{"compound": "F₆MoPb", "space_group": "P312", "system": "under uniaxial strain of -3% in the [0001] direction", "method": "HSE", "mean transverse strain [%]": 1.666}
{"compound": "P₂Rh₂Y", "space_group": "P4/nmm", "system": "under uniaxial strain of -1% in the [001] direction", "method": "r²SCAN", "mean transverse strain [%]": 0.362}